Task: estimate the DFT (r2SCAN) result for monoclinic AsCu5Pd4 (C2/m, #12).
Answer: EFG V_zz (As) 8.58 ×10²¹ V/m², asymmetry parameter of the electric field gradient at As 0.54, absolute value of eQV_zz/h at the arsenic nucleus 64.5 MHz and highest As NQR frequency 33.8 MHz

Q: What does r²SCAN+rVV10 give for TlPbTeI (R3m)?
A: The EFG V_zz (I) is 8.30 ×10²¹ V/m², the asymmetry parameter of the electric field gradient at I is 0.00, the absolute value of eQV_zz/h at the iodine nucleus is 138 MHz and the highest I NQR frequency is 41.4 MHz.

Q: What does DFT (r2SCAN) give for Cu2PdSnS4 (I-42m)?
A: The EFG V_zz (Cu) is -1.51 ×10²¹ V/m², the asymmetry parameter of the electric field gradient at Cu is 0.00, the absolute value of eQV_zz/h at the copper nucleus is 8.02 MHz, the highest Cu NQR frequency is 4.01 MHz, the EFG V_zz (Sn) is -3.79 ×10²¹ V/m² and the asymmetry parameter of the electric field gradient at Sn is 0.00.

Q: What does r²SCAN+rVV10 give for orthorhombic Mg4SSe3 (Pmn21, #31)?
A: The EFG V_zz (S) is -0.29 ×10²¹ V/m², the asymmetry parameter of the electric field gradient at S is 0.76, the absolute value of eQV_zz/h at the sulfur nucleus is 0.486 MHz and the highest S NQR frequency is 0.265 MHz.

Q: What does DFT (r2SCAN) give for trigonal GaSnY (P3m1, #156)?
A: The EFG V_zz (Sn) is -2.85 ×10²¹ V/m² and the asymmetry parameter of the electric field gradient at Sn is 0.00.

Q: What does r²SCAN+rVV10 give for monoclinic Mg(ClO4)2·4H2O (C2/m, #12)?
A: The EFG V_zz (Mg) is 1.92 ×10²¹ V/m², the asymmetry parameter of the electric field gradient at Mg is 0.26, the absolute value of eQV_zz/h at the magnesium nucleus is 9.24 MHz, the highest Mg NQR frequency is 2.73 MHz, the EFG V_zz (Cl) is -1.49 ×10²¹ V/m² and the asymmetry parameter of the electric field gradient at Cl is 0.44.

Task: estimate the DFT (r2SCAN) result for Pd14PtAg (Amm2).
Answer: EFG V_zz (Ag) -1.67 ×10²¹ V/m² and asymmetry parameter of the electric field gradient at Ag 0.76

Task: estimate the r²SCAN+U result for TlCrO3 (Pnma).
Answer: EFG V_zz (Tl) -15.4 ×10²¹ V/m², asymmetry parameter of the electric field gradient at Tl 0.09, EFG V_zz (Cr) 1.52 ×10²¹ V/m², asymmetry parameter of the electric field gradient at Cr 0.16, absolute value of eQV_zz/h at the chromium nucleus 5.52 MHz and highest Cr NQR frequency 2.77 MHz

Q: What does r²SCAN+rVV10 give for orthorhombic InLiP2Rb2 (Ibam, #72)?
A: The EFG V_zz (P) is -5.40 ×10²¹ V/m² and the asymmetry parameter of the electric field gradient at P is 0.10.

Q: What does DFT (r2SCAN) give for SrV2O6 (C2/c)?
A: The EFG V_zz (Sr) is 2.64 ×10²¹ V/m², the asymmetry parameter of the electric field gradient at Sr is 0.53, the absolute value of eQV_zz/h at the strontium nucleus is 19.5 MHz, the highest Sr NQR frequency is 3.17 MHz, the EFG V_zz (V) is -3.15 ×10²¹ V/m² and the asymmetry parameter of the electric field gradient at V is 0.61.

Q: What does DFT (r2SCAN) give for Ni2Sb3As (Pm)?
A: The EFG V_zz (As) is 8.15 ×10²¹ V/m², the asymmetry parameter of the electric field gradient at As is 0.42, the absolute value of eQV_zz/h at the arsenic nucleus is 61.3 MHz and the highest As NQR frequency is 31.5 MHz.

Task: estimate the DFT (r2SCAN) result for tetragonal CuMnPd6 (P4/mmm, #123).
Answer: EFG V_zz (Mn) -0.27 ×10²¹ V/m², asymmetry parameter of the electric field gradient at Mn 0.00, absolute value of eQV_zz/h at the manganese nucleus 2.15 MHz, highest Mn NQR frequency 0.644 MHz and EFG V_zz (Cu) 0.00 ×10²¹ V/m²